{"formula": "ordered Sc₀.₅In₀.₅N", "sg": "Pmmn, no. 59", "xc": "PET-OMAD-S (machine-learned potential)", "polycrystalline shear modulus in the Voigt-Reuss-Hill approximation [GPa]": 106.3, "Young's modulus (Voigt–Reuss–Hill average) [GPa]": 265.8, "ν (Hill average)": 0.250, "polycrystalline longitudinal elastic wave velocity vl [km/s]": 6.963, "polycrystalline shear wave velocity [km/s]": 4.020, "Debye temperature from elastic constants [K]": 582.8}
{"formula": "CuPt-ordered In₀.₅Ga₀.₅Sb", "xc": "DFT-LDA", "remark": "doubtful: it includes the strain energy of another functional's geometry", "formation energy per atom [eV per atom]": -0.11}
{"formula": "ordered In₀.₅Al₀.₅As", "sg": "Ima2, no. 46", "case": "neutral Al-on-As antisite defect (AlAs) (next to 1 Al and 3 In), 32 atoms per supercell", "xc": "DFT (PBE)", "remark": "doubtful: the moment doesn't fit the electron count, so bands are partly filled on this k-mesh", "M_tot per cell [μ_B]": 0.563, "largest atomic spin magnetic moment [μ_B]": 0.059}
{"formula": "SnGeSi", "sg": "P3m1", "case": "neutral Ge vacancy (next to 3 Ge and 1 Si), 36-atom cell", "xc": "DFT (PBE)", "remark": "doubtful", "M_tot per cell [μ_B]": 0.437, "largest atomic spin magnetic moment [μ_B]": 0.044}